DFT results

BaAg2GeSe2S2 (Fmm2); r²SCAN (remark: doubtful: the cell and its end members may not have kept one structure); mixing enthalpy with respect to I-42m BaAg2GeS4 and I-42m BaAg2GeSe4 7.086 meV per atom